First-principles data

With r2SCAN with a full core hole, we obtain for an O atom (neighbours Ga at 1.86 Å (which has 4 O), In at 2.20 Å (6 O), In at 2.22 Å (5 O), In at 2.29 Å (5 O)) in underdense amorphous InGaZnO4 of density 5.53 g/cm³ (pristine, quenched model 1, 1 eV broadening, energies calibrated against the measured ZnO peak) (remark: not checked against measurements; a learned potential made the glass) an absolute height of the 1st of 3 peaks in the oxygen K-edge absorption spectrum of 1.05 Mb, an oxygen K-edge photoabsorption cross section at peak 2 of 3 of 0.69 Mb and an O K-edge NEXAFS cross section at the 3rd of 3 maxima of 0.81 Mb.